First-principles data

Q: What does PET-OMat-S (machine-learned potential) give for a bismuth-for-tellurium substitution (Bi(Te)) in NaGaTe2 in #122 (site fraction 1/16)?
A: The energy of substitution is 1.72 eV.

Q: What does HSE give for PdTeO3 in #11?
A: The calculated smallest direct gap is 2.463 eV and the hole eff. mass (directional harmonic avg.) is 1.488 mₑ.

Q: What does GGA-PBEsol give for Au substituting for Pd (site 3 of 3) in Ti4Pd5Zn in P4/mmm (1 in 20)?
A: The energy of substitution is 0.43 eV.

Task: estimate the HSE result for the (110) surface of Hf2MnRh in Fm-3m (4.5 Å film).
Answer: calculated bandgap 0.00 eV

Task: estimate the r²SCAN+rVV10 result for Mn2CoS6 in #12.
Answer: calculated bandgap 0.00 eV

Q: What does LDA give for Sb substituting for Te (site 4 of 6) in Cd6HgSeTe6 in R3m (1 in 18) (remark: doubtful: it includes the strain energy of another functional's geometry)?
A: The energy of substitution is 1.14 eV.

Q: What does r²SCAN give for SnGe14C in #156?
A: The lattice parameter along the a axis is 3.966 Å and the cell length c is 26.08 Å.

Q: What does r²SCAN give for a neutral silver monovacancy (V(Ag)) in Mg2LaAg in #216 (64 atoms per supercell)?
A: The electronic density of states near the Fermi level (within about 0.4 eV) is 0.618 states/eV per atom.

Q: What does HSE06+D3(BJ) give for a sheet of Hf2VTe6 in C2/m (1 layer)?
A: The electronic density of states near the Fermi level (within about 0.2 eV) is 0.161 states/eV per atom, the spin polarization near the Fermi level is 18.92 % and the largest local magnetic moment (spin contribution) is 2.001 Bohr magnetons.

Task: estimate the MACE-MPA-0 (machine-learned potential) result for a (11-20)-oriented surface of IrCo4Ni2 in #160 (3.8 Å slab).
Answer: surface energy 2.41 J/m^2

Q: What does r²SCAN give for a (001)-oriented surface of Rb2SrSnTe4 in #121 (11.9 Å slab)?
A: The surface energy is 0.47 J/m^2.

Q: What does HSE give for a (111)-oriented slab of K2VBr6 (film thickness ~12 Å, plane indexed on the ordered lattice) (remark: doubtful)?
A: The calculated bandgap is 1.67 eV.

Task: estimate the r²SCAN+D3(BJ)-ATM+SOC result for HgGa4P4Se in #8.
Answer: calculated largest energy gap near the Fermi level 1.200 eV and calculated E_LUMO − E_HOMO 1.200 eV

Q: What does GGA-PBEsol give for Ti6O11Cl in #8 (dopants far apart) (remark: doubtful: the reference from which the result counts may be unsound)?
A: The defect–defect interaction energy (negative if attractive) is 1.409 eV.

Task: estimate the r²SCAN result for a (010)-oriented surface of rubidium hydrosulfide in #11 (15.1 Å slab).
Answer: ionization potential 4.83 eV

Task: estimate the HSE result for a (110)-oriented surface of Co2AlSi in #123 (7.6 Å slab).
Answer: electronic density of states near the Fermi level (within about 0.2 eV) 0.366 states/eV per atom

Q: What does PBEsol+D3(BJ) give for a selenium-for-tellurium substitution (Se(Te)) (site 2 of 3) in ordered Ba0.8Sr0.2Te in #166 (site fraction 1/20)?
A: The calculated largest energy gap near the Fermi level is 1.514 eV and the calculated E_LUMO − E_HOMO is 1.514 eV.

Q: What does r²SCAN+D3(BJ) give for a (110)-oriented surface of RuRhAlSi in #216 (8.3 Å slab)?
A: The surface energy is 2.17 J/m^2.

Task: estimate the HSE result for the (010) surface of In4GaAs4Sb in Cm (4.3 Å film).
Answer: calculated bandgap 2.07 eV

Q: What does LAK give for the (010) surface of Mg2HgS3 in Fdd2 (18.2 Å film)?
A: The conduction band minimum below the vacuum level is 3.98 eV.

Task: estimate the GGA-PBEsol result for the (001) surface of wolframite-type FeMoO4 in P2/c (9.8 Å film).
Answer: net magnetization 0.67 μB per atom

Task: estimate the HISS+SOC result for lead diselenide in #140.
Answer: calculated bandgap 0.17 eV

Q: What does PET-OMat-S (machine-learned potential) give for LaAg3Sb2 in #164 (remark: without LO-TO splitting)?
A: The highest optical phonon frequency at Γ is 135 1/cm.

Q: What does r²SCAN give for ZrTaAu8 in #65 (remark: doubtful: the cell and its end members may not have kept one structure)?
A: The mixing enthalpy with respect to I4/mmm TaAu4 and I4/mmm ZrAu4 is 63.11 meV per atom.

Task: estimate the SevenNet-0 (machine-learned potential) result for a neutral silver monovacancy (V(Ag)) in BaAg2F8 in #97 (33-atom supercell, referenced to the pure elements) (remark: doubtful: it relaxed to a cell whose proportions differ from the given one's by over 8%).
Answer: ΔE_f 5.68 eV

Task: estimate the r²SCAN result for a (010)-oriented surface of NbPtGe in #62 (5.9 Å slab).
Answer: E_vac − E_F 4.51 eV

Q: What does GGA-PBEsol give for WRuGe2 in #225?
A: The calculated bandgap is 0.00 eV.

Task: estimate the HISS result for a (110)-oriented surface of VNi5 in #12 (12.5 Å slab).
Answer: E_vac − E_F 4.73 eV

Q: What does HSE give for a neutral scandium monovacancy (V(Sc)) in ScPtAg in #129 (24-atom supercell, referenced to the pure elements) (remark: doubtful: it includes the strain energy of another functional's geometry)?
A: The ΔE_f is 4.12 eV.

Task: estimate the r²SCAN result for a (110)-oriented surface of zircon-type hafnium silicate (4.6 Å slab).
Answer: conduction band minimum below the vacuum level 3.61 eV

Task: estimate the HSE result for CrMnO4 in #63 (remark: not the ground state).
Answer: calculated largest energy gap near the Fermi level 1.974 eV, calculated E_LUMO − E_HOMO 1.974 eV and largest local magnetic moment (spin contribution) 4.352 Bohr magnetons

Q: What does MVS give for a neutral neptunium monovacancy (V(Np)) in neptunium diarsenide in #129 (24 atoms per supercell)?
A: The electronic density of states near the Fermi level (within about 0.4 eV) is 0.579 states/eV per atom, the spin polarization near the Fermi level is 19.07 % and the largest local magnetic moment (spin contribution) is 3.096 Bohr magnetons.